Within harmonic transition-state theory on optB88-vdW//rev-vdW-DF2, the dissociation of adsorbed AlH(CH2CHCH2) into adsorbed Al(CH2CHCH2) and H on the Al/Ni-terminated NiAl(110) surface (remark: the same calculation in rev-vdW-DF2 missed its lab check on barriers) is found to have a log10(kf/s⁻¹) at 200 °C of 12.3, a log10(kf/s⁻¹) at 300 °C of 12.5, a log10(kf/s⁻¹) at 400 °C of 12.6 and a log10 kb (s⁻¹ per site, unit coverages) at 300 °C of 11.5.
the ALD surface step CH3CH2OH* + F* → CH3CH2O* + HF* on Mo(110) with 10.7 nm⁻² of preadsorbed F (1.12 nm² of surface per periodic cell) was studied in rev-vdW-DF2 (remark: the layer has a lower arrangement that the search missed), where its length of the breaking O-H bond in the transition state equals 2.09 Å, its dTS(H-F), forming bond equals 0.94 Å, its abs(ν_imag) at the TS, rigid slab equals 305 1/cm, its net Bader charge of the adsorbate at the transition state equals -0.50 e and its zero-point energy contribution to the forward activation barrier equals -0.08 eV.
the C54 TiSi2(001)/TiSi2(001) interface with 6.8 F atoms/nm² (bottom-to-top sequence, in-plane close-packed directions aligned, indexed with a < b < c) was studied in DFT-r2SCAN (remark: this method missed its lab check; an idealized interface; the parted faces rebuild; a lower structure may exist), where its lowest work of separation over all cuts equals 1.15 J m⁻².
wurtzite AlN with In on 8.33% of the cation sites ((0001) film at +1% biaxial strain, one quasi-random Al44In4N48 cell, lowest unconstrained path found for polarization reversal in 48 formula units) was studied in DFT (LDA) (remark: not checked against measurements), where its polarisation switching barrier equals 90.8 meV per formula unit.
a vertical heterojunction of single-layer WS2 over single-layer MoS2 in parallel AbA BcB stacking (sites lettered from the bottom, anions in capitals, strained to a common lattice, doped by two symmetric gates, carriers at 300 K, atoms held fixed, steps are vacuum above minus below, each extrapolated to the plane midway between the outermost atoms) was studied in r2SCAN+rVV10 (remark: this method missed its lab check), where its electrostatic potential difference across the stack at an electron concentration of 3×10¹³ cm⁻² equals 260.6 mV.
Within transition-state theory on rev-vdW-DF2//r2SCAN+rVV10, the etch step (*Ge)(*GeH)(*Si)Si(OH) + H2O(g) → (*GeH)(*Si)Si(OH)2 + *GeH (H2O breaking the Si-Ge back bond) on (100) surface of Si0.5Ge0.5 whose dimers each carry OH on silicon and H on germanium, on alternate sides of the row (1.22 nm² surface cell, reaction at Si breaking its 2.39 Å bond, initial-state bond distances 1.66 Å (O), 2.36 Å (Si), 2.39 Å (Ge) and 2.47 Å (Ge)) (remark: r2SCAN+rVV10 missed its lab check on barriers; one random arrangement of the alloy) is found to have a log10 of the reaction rate per free site in s⁻¹ from the gas phase at 1 Torr and 25 °C of -13.0, a log10 of the reaction rate per free site in s⁻¹ from the gas phase at 1 Torr and 250 °C of -6.9, a log10 of the reaction rate per free site in s⁻¹ from the gas phase at 1 Torr and 600 °C of -3.6, a base-10 logarithm of the first-order rate constant in s⁻¹ for reaction of the adsorbed reactant at 25 °C of -12.2, a base-10 logarithm of the first-order rate constant in s⁻¹ for reaction of the adsorbed reactant at 250 °C of -1.9 and a base-10 logarithm of the first-order rate constant in s⁻¹ for reaction of the adsorbed reactant at 600 °C of 3.6.
Within PBE0-D3(BJ)//ωB97X-D3(BJ), the gas-phase dissociation Ta(tBu)F4 → Ta(tBu)F3 + F (remark: not checked against measurements) is found to have a ΔE_diss(0 K) of 5.95 eV.
Pd on the Ga site in GaAs (N_defect = 1e20 cm^-3, charge state -1, free-carrier scattering omitted) was studied in HSE06 (partly with r2SCAN force constants) + T-matrix and Boltzmann transport (remark: the same calculation in r2SCAN missed its lab check on dopants that give free carriers; the defect's scattering is probably a little low; rough, as its electronic state depends on the k-points; rough, as an atom is too loosely held to be harmonic; the force constants are rough), where its LTC at 300 K with a 20 nm boundary MFP equals 5.48 W/m·K, its LTC at 300 K with a 100 nm boundary MFP equals 9.97 W/m·K and its LTC at 300 K with a 1000 nm boundary MFP equals 14.9 W/m·K.
Within DFT-r2SCAN, Pt on the Ga site in InGaZnO4 (space group P2/m, No. 10) (cation-ordered cell, M = 1 μB at charge +2, M = 0 μB at charge +1) (remark: one charge would lose its carrier to a band; such energies were too low in their lab check) is found to have a vertical emission energy for radiative capture of an electron by the defect in charge state +2 of 1.22 eV and a vertical photoionisation energy for hole release from charge state +2 of 0.57 eV.
Within DFT-r2SCAN, an In atom (bonded to 6 O; to 5 O without the defect; 2.72 Å from the defect) at interstitial H (charge +1; as a hydroxyl; nearest metals In at 2.7 Å, In at 2.7 Å, In at 2.7 Å, Ga at 3.0 Å and In at 3.3 Å) in amorphous In-Ga-O with In:Ga = 1:1 (remark: such values missed their lab check, which had only other elements; a learned potential made the glass; the sign means little, as η is near 1) is found to have a ¹¹⁵In nuclear quadrupole coupling constant (C_Q) of 171 MHz and an asymmetry parameter η of the electric field gradient tensor of 0.98.
Within RPBE on r2SCAN+rVV10 geometries, a single W adatom on freestanding monolayer graphene with a divacancy edged by 4 alternating N and O dopants (remark: the same calculation in r2SCAN+rVV10 missed its lab check; a lower state that displaces an atom of the sheet isn't counted) is found to have a binding strength at the deepest site, measured from the isolated atom (positive if bound) of 4.81 eV and a lowest-energy-site energy with respect to an adatom on the pristine monolayer of -4.75 eV.
Within scalar-relativistic r2SCAN, a pair of neutral Rb and Au atoms in vacuum (zero of energy at infinitely separated atoms, lowest electronic state obtained) (remark: not checked against measurements) is found to have an interatomic potential at 1.4 Å of 41.93 eV, an interatomic potential at 1.5 Å of 27.15 eV, an interatomic potential at 1.6 Å of 17.41 eV, an interatomic potential at 1.8 Å of 6.617 eV, an interatomic potential at 2 Å of 1.674 eV and an interatomic potential at 2.2 Å of -0.720 eV.
Within DD-RSH-CAM, Sb on the Mo site in α-MoTe2 (remark: a charge may not be stable; this method missed its lab check) is found to have a lowest stable defect charge state of -2 e.
Within DFT-PBEsol, vacancy-mediated Sn diffusion on the C sublattice in diamond (C) (path: the lowest for long-range travel, charge -2) (remark: depends on the cell's size) is found to have a migration energy of 9.54 eV.
rock-salt SnP (space group Fm-3m, No. 225) was studied in r2SCAN + spin-orbit coupling + Boltzmann transport (remark: the same calculation in r2SCAN missed its lab check), where its electron mean free path at 295 K, ρλ/ρph equals 9.86 nm and its current-weighted electron MFP at 295 K equals 10.3 nm.
bare GaN(10-10) was studied in HSE06//r2SCAN+rVV10 (remark: a thin slab's edges, which may be those of its other face), where its E_VBM vs. vacuum level equals -6.27 eV and its vacuum-aligned conduction band minimum equals -3.45 eV.
Within RPBE on r2SCAN geometries, Ta diffusion via vacancies in HfN (space group Fm-3m, No. 225) (Hf-site substitutional–vacancy pair, vacancy also on the Hf site) (remark: the same calculation in r2SCAN missed its lab check) is found to have an activation energy of diffusion at a fixed vacancy concentration of 4.24 eV.
Within PBE0-D3(BJ), the gas-phase reaction Mo(iBu)Cl5 → MoCl5 + iBu is found to have a BDE_298 of 54.0 kJ/mol and an entropy of reaction, ΔS_rxn (T = 298 K, P = 1 bar) of 209 J/(mol K).
Within r2SCAN on HSE06 geometries, C on the N site in c-BN (charge 0, spin 1/2, about C3v symmetry, nucleus: B with 4 N at 1.56 to 1.57 Å, 2.91 Å from the atom with the most spin, mean of 3 alike) (remark: in a test radical the isotropic part was over 25% off the all-electron value) is found to have a ¹¹B Fermi contact term A_iso of -4.14 MHz and an axial part b of the boron-11 hyperfine tensor (where A∥ = a + 2b) of 0.50 MHz.
gaseous TiCl2(NMe2)2 (name: dichlorobis(dimethylamido)titanium) was studied in binary-encounter-Bethe (BEB) theory on Hartree-Fock orbitals with an ωB97M-V threshold (remark: not checked against measurements; Hartree-Fock's electronic state may differ from DFT's), where its Maxwellian electron-impact ionization rate coefficient at Te = 2 eV equals 5.2e-16 m³/s, its Maxwellian electron-impact ionization rate coefficient at Te = 3 eV equals 4.2e-15 m³/s, its Maxwellian electron-impact ionization rate coefficient at Te = 5 eV equals 2.9e-14 m³/s and its Maxwellian electron-impact ionization rate coefficient at Te = 10 eV equals 1.6e-13 m³/s.
the gas-phase dissociative ionization e⁻ + RhMeCl2 → RhMeCl + Cl⁺ + 2 e⁻ was studied in B2GP-PLYP-D3(BJ)//ωB97X-D3(BJ) (remark: not checked against measurements; a ground state's spin is unsure), where its thermochemical threshold at 0 K equals 15.75 eV.
Within DFT-r2SCAN, the APB on (110) in InAs (space group F-43m, No. 216) (translated parallel to the fault from the ideal position, compressed 3% perpendicular to it at constant stress, mechanical work included) (remark: not checked against measurements) is found to have a planar fault energy of 453 mJ/m².
Within DFT-r2SCAN, a self-supporting film (orientation (11-20), thickness 0.69 nm) of Os (space group P63/mmc, No. 194) (at 300 K, for charge transport in the [0001] direction in a slab of 5 atomic planes) (remark: not checked against measurements) is found to have a G_ball/W (ΔEF = -0.2 eV) of 11.7 G₀/nm, a G_ball/W (ΔEF = -0.1 eV) of 12.6 G₀/nm, a G_ball/W (ΔEF = +0.1 eV) of 11.0 G₀/nm and a G_ball/W (ΔEF = +0.2 eV) of 11.0 G₀/nm.
Within scalar-relativistic r2SCAN, a pair of neutral Sr and In atoms in vacuum (spin-polarized (unrestricted), lowest state found) is found to have a Nα − Nβ at R = 0.3 Å of 1, a Nα − Nβ at R = 0.35 Å of 3, a Nα − Nβ at R = 0.4 Å of 3, a Nα − Nβ at R = 0.45 Å of 5, a Nα − Nβ at R = 0.5 Å of 3 and a Nα − Nβ at R = 0.6 Å of 5.
Within rev-vdW-DF2, atomic oxygen adsorbed on ruthenium (10-15) with CO preadsorbed at 8.9 per nm² (1.35 nm² of surface per periodic cell) (remark: this method missed its lab check on clean surfaces; the layer rearranges into a higher form than its reference, and a lower one may exist; the search may have missed a lower arrangement of the layer) is found to have a ΔE_form (ref. H2O(g) and H2(g)) of 0.13 eV and a ΔΔE_ads vs. clean surface (positive = weaker binding) of 0.91 eV.
perovskite SrTiO3 with 4 Ca for Sr in 8 formula units (one quasi-random cell, (001) film clamped to the lattice of SrVO3, space group Pm, pseudocubic axes a ≤ b, single domain at 0 K and fixed strain) was studied in r2SCAN+rVV10 with PBEsol's Born charges and ε∞ (remark: this method missed its lab check; the perovskite cell's tilts and polarity may come from its cation order; for one orientation of the dopants; the cell is polar, so this may be a frozen ferroelectric's response; omits the quantum motion that keeps real SrTiO3 non-polar), where its mean static dielectric constant ε0 equals 119, its static εr perpendicular to the film surface equals 62.5, its static dielectric constant along a equals 125, its static relative permittivity along the b axis equals 170 and its static dielectric constant along c equals 62.5.
Within DFT-r2SCAN, the Σ17 [001] symmetric tilt grain boundary on the (410) plane of diamond-type Si (remark: from thin grains and few k-points, so it can be tenths of an eV off) is found to have a topmost occupied level with respect to the bulk VBM of -0.19 eV and a lowest unoccupied state energy referenced to the bulk conduction-band minimum of 0.19 eV.
a freestanding (100)-oriented HfO2 thin film 6 cation layers thick, cut from the ferroelectric orthorhombic Pca2_1 phase (polar axis c, 1×2 cell, bare, doped with 1 La for Hf and 1 interstitial H per 51 Å² cell, dopants in the second cation layer) was studied in LDA on r2SCAN+rVV10 geometries (remark: the same calculation in r2SCAN+rVV10 missed its lab check; includes a lasting rearrangement of the host; includes a move of the H to the surface; the doped film is only metastable with the dopants in the middle), where its E_seg vs. slab center (negative favors segregation) equals -0.507 eV per La.
The reaction GeH4(g) + H* → GeH3* + H2(g) (exchange with a surface group; the molecule's Ge atom gives one of its own H atoms to the leaving group, and takes the surface's) at a surface Si atom on H-covered Si0.75Ge0.25(001) 2×1 surface, epitaxially strained by −1.0% to match Si (cell cross-section 2.36 nm² parallel to the surface) was studied in HSE06-D3(BJ)//r2SCAN+rVV10 (remark: not checked against measurements; a higher saddle may lie on the way; one random arrangement of the alloy; other bonds change too), where its transition-state energy relative to the adsorbed state equals 2.15 eV, its saddle-point energy relative to the separated reactants equals 1.84 eV, its reverse barrier height with respect to the products in their adsorbed state equals 2.31 eV and its max(Ej − Ei) over all states i and later states j of the reaction path, including the desorbed state equals 2.15 eV.
gaseous Cr(CO)5(OH2) was studied in PBE0-D3(BJ) (remark: a structure keeps a stray imaginary mode), where its molecular dipole moment equals 5.23 D, its ε_HOMO equals -6.50 eV, its calculated HOMO-LUMO energy gap equals 4.25 eV, its zero-point vibrational energy (ZPVE) equals 179.1 kJ/mol, its standard-state entropy at 298 K equals 494 J/(mol K) and its harmonic IR peak position of the most intense band equals 2062 1/cm.
the dissociation of adsorbed Al(CH3)3Cl into adsorbed Al(CH3)2Cl and CH3 on the Al-terminated RuAl(100) surface was studied in harmonic transition-state theory on optB88-vdW//rev-vdW-DF2 (remark: the same calculation in rev-vdW-DF2 missed its lab check on barriers; only an estimate, as no saddle converged), where its log10 kb (s⁻¹ per site, unit coverages) at 300 °C equals 6.9.
Within DFT-r2SCAN, atomically rough CsCl-structured RhAl(110) (self-adatom coverage 0.75 ML, random lattice sites) (averaged over 2 configurations, surface cell area 100 Å²) (remark: not checked against measurements; a wider cell would probably scatter more) is found to have a k∥-conserving fraction of electron reflection of 0.61 and a proportion of electrons scattered into another band on reflection of 0.24.